Calculated properties

- amorphous phase of In-Ga-Zn-O with 2:3:1 cation stoichiometry, O atom (bonded to 1 In, 1 Ga and 1 Zn at 1.84 to 2.13 Å), quenched, defect-free, sample ID 3: DFT-r2SCAN (remark: such values missed their lab check; a learned potential made the glass) ¹⁷O QCC (C_Q) -3.61 MHz, η_Q 0.81
- amorphous phase of In-Ga-Zn-O with 3:2:1 cation stoichiometry, O atom (bonded to 3 In and 1 Ga; 2.76 Å from the defect) at interstitial H (charge -1; as a hydroxyl; nearest metals Zn at 2.4 Å, Ga at 2.4 Å, Ga at 2.5 Å, Ga at 2.7 Å and In at 2.9 Å): HSE06 on r2SCAN geometries (remark: such values missed their lab check; a learned potential made the glass; metals trap two of the electrons, and in HSE06 such forms are almost never as stable as charge +1; includes a lasting rearrangement of the glass) ¹⁷O QCC (C_Q) 2.40 MHz
- amorphous In-Ga oxide (In:Ga = 2:1), O atom (of a hydroxyl; neighbours In at 2.09 Å (which has 5 O), In at 2.14 Å (6 O), In at 2.55 Å (6 O); H at 0.992 Å; 0.99 Å from the defect) at interstitial H (charge +1; as a hydroxyl; nearest metals In at 2.5 Å, In at 2.5 Å, In at 2.8 Å, In at 3.0 Å and In at 3.1 Å): LAK on r2SCAN geometries (remark: such values missed their lab check; a learned potential made the glass; the sign means little, as η is near 1) ¹⁷O QCC (C_Q) -4.99 MHz, η_Q 0.87